Relaxed structures from a DFT study of Te on Sb's site at the Sb core of the 90° Shockley partial in GaSb (F-43m)

They can include metastable forms and reference structures, such as a clean host or a free molecule. Learned potentials proposed many of the starting structures, and made any amorphous part.

The defect in the dipole's cell (Ga288Sb287Te, charge -2), relaxed in r2SCAN:
576
Lattice="21.2393 -21.3152 0.0118 23.7565 21.3152 -0.032 0 0 17.3492" pbc="T T T"
Sb 22.104 -18.212 0.028
Ga 24.578 -17.308 0.021
Sb 16.932 -14.691 0.008
Sb 24.475 -14.649 0.012
Ga 19.442 -13.784 0.012
Ga 26.941 -13.71 0.002
Sb 11.877 -11.137 0.01
Sb 19.431 -11.115 0.009
Sb 26.918 -11.067 -0.003
Ga 21.941 -10.22 0.004
Sb 21.993 -7.558 0.007
Ga 16.986 -6.666 0
Ga 24.502 -6.654 0.001
Ga 9.319 -6.628 0.013
Sb 32.004 -4.056 0.003
Sb 9.23 -3.959 0.02
Sb 17.116 -4.002 -0.004
Sb 24.637 -3.996 0.006
Ga 4.172 -3.099 0.024
Ga 19.669 -3.125 0.003
Ga 27.151 -3.082 -0.004
Sb 34.986 -0.593 -0.01
Sb 20.015 -0.476 0.003
Sb 41.361 -0.495 -0.002
Sb 27.452 -0.432 0.009
Ga 38.814 0.317 -0.008
Ga 22.534 0.44 -0.004
Ga 29.989 0.461 -0.005
Sb 38.273 2.966 -0.011
Sb 22.839 3.091 -0.005
Sb 30.391 3.105 -0.007
Sb 15.507 3.229 -0.003
Ga 32.994 3.93 -0.012
Ga 17.986 4.043 -0.004
Ga 25.36 4.001 -0.007
Ga 40.767 3.952 -0.014
Sb 33.056 6.617 -0.014
Sb 18.064 6.675 -0.012
Sb 25.493 6.662 -0.01
Ga 20.551 7.545 -0.01
Ga 35.608 7.467 -0.017
Ga 28.013 7.556 -0.011
Sb 20.589 10.188 -0.012
Sb 28.063 10.22 -0.012
Ga 15.623 11.018 -0.013
Ga 23.073 11.098 -0.012
Ga 30.581 11.109 -0.015
Sb 23.047 13.751 -0.013
Sb 30.564 13.778 -0.017
Ga 18.096 14.552 -0.013
Ga 25.535 14.655 -0.011
Sb 25.438 17.311 -0.009
Ga 20.44 18.171 -0.009
Sb 3.813 -0.441 0.12
Ga 8.607 0.435 0.081
Ga 1.28 0.452 0.072
Ga 14.942 0.668 0.344
Ga 12.655 0.661 1.345
Sb 13.24 -3.874 2.004
Sb 11.863 3.153 2.024
Sb 30.633 -11.068 2.139
Ga 13.183 -6.568 2.094
Ga 15.867 -3.061 2.144
Ga 7.026 4.068 2.125
Ga 14.276 4.144 2.129
Ga 9.414 7.615 2.096
Sb 18.334 -18.23 2.189
Ga 20.826 -17.318 2.191
Sb 20.722 -14.661 2.181
Sb 28.186 -14.604 2.153
Ga 15.624 -13.839 2.18
Ga 23.217 -13.764 2.176
Sb 15.642 -11.141 2.17
Sb 23.195 -11.105 2.171
Ga 10.627 -10.187 2.182
Ga 18.163 -10.233 2.18
Ga 25.687 -10.194 2.171
Ga 33.133 -10.243 2.154
Sb 18.216 -7.555 2.187
Sb 33.112 -7.606 2.159
Sb 10.646 -7.483 2.175
Sb 25.734 -7.541 2.169
Ga 35.629 -6.89 2.161
Ga 20.745 -6.672 2.178
Ga 28.232 -6.644 2.157
Te 35.628 -4.202 2.163
Sb 5.477 -3.964 2.198
Sb 20.882 -4.008 2.188
Sb 28.351 -3.991 2.162
Ga 38.139 -3.172 2.167
Ga 23.413 -3.102 2.177
Ga 30.85 -3.091 2.162
Ga 7.984 -3.021 2.233
Sb 37.615 -0.606 2.172
Sb 31.18 -0.455 2.161
Sb 16.409 -0.441 2.243
Sb 23.698 -0.448 2.193
Ga 33.743 0.318 2.157
Ga 18.902 0.428 2.202
Ga 42.517 0.436 2.173
Ga 26.232 0.466 2.175
Sb 34.235 2.98 2.158
Sb 4.591 3.108 2.177
Sb 19.139 3.085 2.165
Sb 26.591 3.114 2.163
Ga 36.884 3.776 2.157
Ga 21.635 3.984 2.169
Ga 29.145 4.003 2.161
Sb 36.865 6.508 2.152
Sb 21.762 6.64 2.161
Sb 29.265 6.671 2.158
Sb 14.344 6.756 2.158
Ga 16.846 7.543 2.158
Ga 31.809 7.541 2.156
Ga 24.261 7.551 2.161
Sb 16.867 10.171 2.155
Sb 24.313 10.211 2.159
Sb 31.856 10.225 2.152
Ga 19.35 11.053 2.157
Ga 26.816 11.116 2.159
Sb 19.329 13.69 2.156
Sb 26.803 13.78 2.16
Ga 21.792 14.626 2.155
Ga 29.31 14.685 2.16
Sb 21.689 17.274 2.155
Ga 24.15 18.194 2.155
Sb 23.798 20.85 2.173
Ga 5.109 0.467 2.268
Sb 7.696 -0.354 2.422
Sb 12.669 -0.385 3.873
Ga 12.09 -2.985 4.226
Ga 10.664 4.115 4.223
Sb 10.648 6.745 4.247
Sb 16.935 -14.701 4.347
Sb 24.473 -14.646 4.344
Ga 19.444 -13.791 4.35
Ga 26.953 -13.743 4.336
Sb 11.879 -11.14 4.347
Sb 19.435 -11.124 4.343
Sb 26.924 -11.09 4.333
Ga 14.387 -10.191 4.328
Ga 21.944 -10.226 4.341
Ga 29.409 -10.194 4.316
Sb 22 -7.564 4.34
Sb 29.434 -7.55 4.326
Sb 14.416 -7.49 4.303
Ga 24.505 -6.651 4.336
Ga 31.93 -6.698 4.34
Sb 32.001 -4.06 4.322
Sb 24.646 -3.995 4.337
Ga 27.158 -3.083 4.333
Sb 34.982 -0.592 4.324
Sb 27.459 -0.434 4.331
Ga 29.992 0.462 4.331
Sb 38.271 2.964 4.328
Sb 15.424 3.096 4.274
Sb 22.847 3.092 4.339
Sb 30.391 3.105 4.329
Sb 8.197 3.233 4.328
Ga 32.994 3.929 4.327
Ga 40.767 3.945 4.326
Ga 17.915 3.965 4.327
Ga 25.368 4.008 4.334
Sb 18.036 6.617 4.324
Sb 33.057 6.615 4.323
Sb 25.504 6.671 4.329
Ga 20.526 7.513 4.328
Ga 35.61 7.466 4.32
Ga 13.124 7.606 4.325
Ga 28.026 7.575 4.326
Sb 13.122 10.229 4.324
Sb 20.573 10.164 4.327
Sb 28.088 10.246 4.325
Ga 15.627 11.031 4.318
Ga 23.058 11.082 4.326
Ga 30.612 11.155 4.321
Sb 15.63 13.658 4.338
Sb 23.033 13.738 4.326
Sb 30.63 13.841 4.321
Ga 18.099 14.559 4.325
Ga 25.519 14.643 4.324
Sb 25.412 17.299 4.325
Ga 20.446 18.175 4.322
Sb 22.108 -18.207 4.357
Ga 24.585 -17.301 4.355
Ga 16.96 -6.63 4.354
Ga 9.403 -6.511 4.353
Sb 39.257 -4.129 4.352
Sb 17.055 -3.954 4.366
Sb 9.43 -3.796 4.36
Ga 34.462 -3.158 4.418
Ga 4.137 -3.11 4.353
Ga 19.629 -3.104 4.353
Sb 3.77 -0.451 4.361
Sb 19.966 -0.454 4.435
Sb 41.365 -0.491 4.354
Ga 38.811 0.315 4.352
Ga 15.153 0.421 4.393
Ga 22.505 0.442 4.386
Ga 1.253 0.455 4.353
Ga 8.802 0.669 4.691
Ga 11.081 0.655 5.697
Sb 11.814 3.15 6.371
Ga 9.418 7.588 6.436
Sb 18.338 -18.234 6.528
Ga 20.829 -17.323 6.528
Sb 20.725 -14.662 6.52
Sb 28.177 -14.603 6.52
Ga 15.622 -13.839 6.509
Ga 23.221 -13.766 6.516
Sb 15.642 -11.143 6.493
Sb 23.196 -11.105 6.511
Sb 30.63 -11.089 6.479
Ga 10.626 -10.191 6.514
Ga 18.165 -10.242 6.508
Ga 25.688 -10.194 6.499
Ga 33.117 -10.234 6.501
Sb 18.226 -7.569 6.503
Sb 33.121 -7.61 6.507
Sb 10.643 -7.488 6.519
Sb 25.734 -7.539 6.504
Ga 35.617 -6.819 6.511
Ga 20.752 -6.679 6.507
Ga 13.177 -6.572 6.492
Ga 28.231 -6.638 6.498
Sb 35.647 -4.216 6.515
Sb 5.448 -3.993 6.51
Sb 20.893 -4.018 6.504
Sb 28.358 -3.986 6.5
Sb 13.227 -3.876 6.481
Ga 38.064 -3.207 6.518
Ga 23.424 -3.109 6.507
Ga 30.864 -3.099 6.505
Ga 7.945 -3.049 6.508
Sb 37.619 -0.62 6.525
Sb 23.757 -0.46 6.519
Sb 31.174 -0.458 6.501
Ga 33.741 0.31 6.505
Ga 42.56 0.434 6.52
Ga 26.273 0.467 6.507
Sb 34.233 2.974 6.494
Sb 4.581 3.119 6.516
Sb 19.11 3.075 6.504
Sb 26.6 3.117 6.502
Ga 36.88 3.775 6.495
Ga 14.298 4.011 6.46
Ga 21.618 3.971 6.5
Ga 29.15 4.006 6.499
Ga 7.028 4.075 6.522
Sb 36.864 6.507 6.489
Sb 21.754 6.631 6.498
Sb 14.324 6.662 6.478
Sb 29.267 6.674 6.495
Ga 16.818 7.515 6.486
Ga 24.253 7.542 6.495
Ga 31.81 7.542 6.491
Sb 16.853 10.153 6.487
Sb 24.307 10.202 6.494
Sb 31.855 10.226 6.49
Ga 19.339 11.045 6.493
Ga 26.809 11.105 6.491
Sb 19.324 13.687 6.498
Sb 26.79 13.765 6.49
Ga 21.789 14.627 6.495
Ga 29.293 14.663 6.483
Sb 21.691 17.279 6.494
Ga 24.156 18.2 6.497
Sb 23.86 20.863 6.52
Ga 15.819 -3.021 6.558
Sb 7.35 -0.431 6.613
Ga 18.662 0.434 6.594
Ga 4.87 0.458 6.565
Sb 16.062 -0.358 6.744
Sb 11.076 -0.414 8.203
Ga 29.409 -10.189 8.647
Sb 14.45 -7.541 8.637
Ga 11.729 -3.011 8.552
Ga 10.678 4.097 8.559
Sb 10.638 6.726 8.605
Ga 13.123 7.575 8.642
Sb 13.121 10.206 8.647
Sb 22.104 -18.212 8.702
Ga 24.578 -17.308 8.696
Sb 16.933 -14.69 8.683
Sb 24.475 -14.65 8.686
Ga 19.443 -13.783 8.687
Ga 26.941 -13.71 8.677
Sb 11.878 -11.137 8.685
Sb 19.431 -11.114 8.683
Sb 26.918 -11.067 8.672
Ga 14.397 -10.226 8.664
Ga 21.942 -10.219 8.679
Sb 21.994 -7.557 8.681
Sb 29.441 -7.546 8.661
Ga 16.987 -6.666 8.675
Ga 24.503 -6.654 8.676
Ga 31.933 -6.681 8.674
Ga 9.319 -6.628 8.688
Sb 39.261 -4.126 8.678
Sb 9.229 -3.959 8.694
Sb 17.116 -4.001 8.671
Sb 24.641 -3.996 8.68
Sb 32.021 -4.044 8.671
Ga 34.508 -3.201 8.675
Ga 4.171 -3.099 8.697
Ga 19.67 -3.124 8.679
Ga 27.156 -3.083 8.672
Sb 34.983 -0.616 8.657
Sb 20.015 -0.475 8.678
Sb 41.36 -0.495 8.677
Sb 27.454 -0.433 8.684
Ga 38.814 0.325 8.684
Ga 22.534 0.44 8.671
Ga 1.281 0.452 8.746
Ga 29.992 0.458 8.678
Sb 38.274 2.972 8.665
Sb 8.259 3.116 8.66
Sb 22.839 3.091 8.67
Sb 30.393 3.103 8.667
Sb 15.506 3.229 8.671
Ga 32.995 3.929 8.664
Ga 17.985 4.045 8.669
Ga 25.36 4.001 8.668
Ga 40.769 3.954 8.661
Sb 33.056 6.617 8.66
Sb 18.062 6.677 8.662
Sb 25.493 6.662 8.666
Ga 20.55 7.547 8.665
Ga 35.608 7.468 8.657
Ga 28.012 7.556 8.664
Sb 20.587 10.19 8.663
Sb 28.063 10.221 8.663
Ga 15.625 11.02 8.657
Ga 23.071 11.099 8.662
Ga 30.581 11.109 8.66
Sb 15.618 13.642 8.66
Sb 23.046 13.752 8.663
Sb 30.564 13.778 8.658
Ga 18.081 14.561 8.662
Ga 25.534 14.655 8.663
Sb 25.436 17.311 8.663
Ga 20.443 18.171 8.662
Sb 3.813 -0.442 8.793
Ga 8.607 0.435 8.755
Ga 14.942 0.668 9.019
Ga 12.655 0.662 10.02
Sb 13.24 -3.874 10.678
Sb 11.864 3.154 10.698
Sb 28.183 -14.607 10.828
Sb 15.643 -11.139 10.844
Sb 23.196 -11.104 10.846
Sb 30.63 -11.073 10.813
Ga 25.687 -10.193 10.845
Ga 33.125 -10.242 10.828
Sb 33.131 -7.614 10.834
Sb 10.646 -7.482 10.85
Sb 25.736 -7.54 10.844
Ga 35.626 -6.81 10.836
Ga 13.183 -6.568 10.768
Ga 28.234 -6.642 10.832
Sb 35.639 -4.205 10.837
Sb 28.36 -3.989 10.836
Ga 38.063 -3.214 10.843
Ga 15.867 -3.06 10.819
Ga 30.863 -3.096 10.837
Sb 31.198 -0.458 10.835
Ga 33.769 0.32 10.833
Ga 42.523 0.436 10.848
Sb 34.24 2.983 10.832
Sb 19.138 3.088 10.84
Sb 26.592 3.114 10.838
Ga 36.885 3.782 10.832
Ga 21.634 3.985 10.844
Ga 29.147 4.002 10.836
Ga 7.024 4.066 10.8
Ga 14.276 4.145 10.803
Sb 36.867 6.512 10.826
Sb 21.761 6.642 10.836
Sb 29.266 6.671 10.833
Sb 14.344 6.757 10.832
Ga 16.846 7.545 10.833
Ga 31.81 7.539 10.831
Ga 9.411 7.611 10.77
Ga 24.259 7.552 10.836
Sb 16.865 10.173 10.83
Sb 24.312 10.212 10.834
Sb 31.856 10.224 10.827
Ga 19.346 11.059 10.832
Ga 26.815 11.117 10.833
Sb 19.322 13.696 10.83
Sb 26.802 13.78 10.834
Ga 21.786 14.627 10.83
Ga 29.31 14.686 10.835
Sb 21.691 17.276 10.829
Ga 24.151 18.193 10.829
Sb 23.802 20.849 10.848
Sb 18.335 -18.23 10.864
Ga 20.826 -17.318 10.865
Sb 20.723 -14.66 10.855
Ga 15.626 -13.836 10.854
Ga 23.218 -13.763 10.85
Ga 10.627 -10.187 10.857
Ga 18.164 -10.231 10.855
Sb 18.218 -7.554 10.861
Ga 20.746 -6.671 10.853
Sb 5.474 -3.964 10.873
Sb 20.885 -4.007 10.863
Ga 23.417 -3.102 10.851
Ga 7.983 -3.022 10.907
Sb 37.627 -0.624 10.85
Sb 16.409 -0.44 10.917
Sb 23.699 -0.448 10.868
Ga 18.902 0.43 10.877
Ga 5.109 0.465 10.942
Ga 26.233 0.465 10.85
Sb 4.589 3.107 10.852
Sb 7.695 -0.355 11.096
Sb 12.669 -0.385 12.548
Ga 12.089 -2.984 12.9
Sb 15.424 3.097 12.949
Ga 10.664 4.115 12.898
Sb 10.648 6.745 12.921
Sb 22.107 -18.207 13.032
Ga 24.585 -17.301 13.03
Sb 16.937 -14.698 13.022
Sb 24.473 -14.646 13.018
Ga 19.445 -13.789 13.024
Ga 26.953 -13.743 13.01
Sb 11.879 -11.139 13.022
Sb 19.436 -11.123 13.018
Sb 26.924 -11.09 13.008
Ga 14.387 -10.19 13.003
Ga 21.945 -10.225 13.015
Ga 29.408 -10.192 12.989
Sb 22.001 -7.563 13.014
Sb 14.416 -7.49 12.977
Sb 29.439 -7.548 12.999
Ga 24.506 -6.651 13.01
Ga 31.933 -6.686 12.996
Ga 16.961 -6.629 13.028
Ga 9.403 -6.511 13.028
Sb 39.267 -4.121 13.007
Sb 17.055 -3.954 13.04
Sb 24.651 -3.995 13.013
Sb 32.018 -4.048 13.003
Sb 9.429 -3.796 13.035
Ga 34.505 -3.202 12.998
Ga 4.135 -3.11 13.029
Ga 19.63 -3.104 13.027
Ga 27.164 -3.083 13.006
Sb 34.985 -0.618 13.001
Sb 3.771 -0.451 13.036
Sb 41.369 -0.491 13.026
Sb 27.463 -0.434 13.005
Ga 38.819 0.323 13.01
Ga 1.255 0.455 13.028
Ga 29.998 0.458 12.998
Sb 38.273 2.97 13.002
Sb 22.847 3.092 13.013
Sb 30.394 3.103 13.003
Sb 8.196 3.232 13.003
Ga 32.997 3.927 13.001
Ga 40.768 3.948 13
Ga 17.914 3.968 13.002
Ga 25.368 4.008 13.008
Sb 18.034 6.62 13
Sb 33.058 6.614 12.999
Sb 25.504 6.672 13.003
Ga 20.525 7.515 13.003
Ga 35.61 7.467 12.995
Ga 13.124 7.606 13
Ga 28.025 7.575 13.001
Sb 13.123 10.228 12.995
Sb 20.571 10.166 13
Sb 28.087 10.246 12.999
Ga 15.629 11.032 12.997
Ga 23.055 11.083 13.001
Ga 30.612 11.155 12.995
Sb 15.622 13.651 12.992
Sb 23.031 13.739 12.999
Sb 30.63 13.841 12.996
Ga 18.085 14.567 12.999
Ga 25.517 14.643 12.999
Sb 25.41 17.299 13.001
Ga 20.451 18.174 13
Sb 19.966 -0.453 13.109
Ga 15.153 0.422 13.068
Ga 22.504 0.442 13.06
Ga 8.801 0.668 13.366
Ga 11.08 0.655 14.372
Sb 11.814 3.149 15.046
Ga 14.298 4.011 15.135
Ga 9.418 7.588 15.11
Sb 18.338 -18.234 15.203
Ga 20.829 -17.322 15.203
Sb 20.725 -14.662 15.195
Sb 28.177 -14.603 15.194
Ga 15.623 -13.839 15.184
Ga 23.221 -13.766 15.191
Sb 15.643 -11.143 15.167
Sb 23.196 -11.105 15.186
Sb 30.63 -11.089 15.151
Ga 10.626 -10.191 15.189
Ga 18.165 -10.242 15.183
Ga 25.688 -10.194 15.173
Ga 33.117 -10.233 15.169
Sb 18.226 -7.569 15.178
Sb 33.122 -7.609 15.167
Sb 10.643 -7.488 15.194
Sb 25.733 -7.539 15.178
Ga 35.618 -6.817 15.163
Ga 20.752 -6.679 15.181
Ga 13.177 -6.572 15.166
Ga 28.231 -6.638 15.166
Sb 35.648 -4.213 15.159
Sb 5.448 -3.993 15.186
Sb 20.892 -4.018 15.178
Sb 28.358 -3.986 15.179
Sb 13.227 -3.876 15.155
Ga 38.066 -3.205 15.166
Ga 23.424 -3.109 15.18
Ga 30.864 -3.098 15.17
Ga 7.945 -3.049 15.183
Ga 15.819 -3.021 15.232
Sb 37.623 -0.618 15.174
Sb 23.758 -0.46 15.193
Sb 31.177 -0.458 15.173
Ga 33.747 0.309 15.162
Ga 42.562 0.435 15.19
Ga 4.87 0.458 15.241
Ga 26.274 0.467 15.179
Sb 34.235 2.974 15.172
Sb 4.581 3.119 15.191
Sb 19.11 3.075 15.178
Sb 26.6 3.117 15.176
Ga 36.882 3.776 15.169
Ga 21.618 3.971 15.174
Ga 29.151 4.005 15.171
Ga 7.028 4.075 15.197
Sb 36.864 6.508 15.164
Sb 21.753 6.631 15.171
Sb 14.323 6.662 15.152
Sb 29.268 6.674 15.169
Ga 16.818 7.515 15.165
Ga 24.253 7.542 15.169
Ga 31.81 7.542 15.165
Sb 16.853 10.153 15.165
Sb 24.307 10.202 15.167
Sb 31.855 10.226 15.164
Ga 19.339 11.045 15.169
Ga 26.809 11.105 15.166
Sb 19.324 13.687 15.163
Sb 26.789 13.765 15.164
Ga 21.789 14.627 15.17
Ga 29.293 14.663 15.158
Sb 21.691 17.279 15.172
Ga 24.155 18.2 15.177
Sb 23.862 20.863 15.195
Sb 7.35 -0.431 15.288
Ga 18.662 0.434 15.268
Sb 16.062 -0.358 15.418
Sb 11.076 -0.414 16.878
Ga 11.729 -3.011 17.226
Ga 10.678 4.097 17.234
Ga 14.396 -10.227 17.339
Ga 29.41 -10.191 17.32
Sb 14.449 -7.541 17.312
Sb 29.436 -7.548 17.333
Ga 31.929 -6.692 17.33
Sb 39.252 -4.135 17.332
Ga 34.466 -3.159 17.258
Sb 8.259 3.116 17.335
Sb 10.639 6.727 17.279
Ga 13.123 7.575 17.316
Sb 13.12 10.206 17.318
Sb 15.627 13.648 17.313
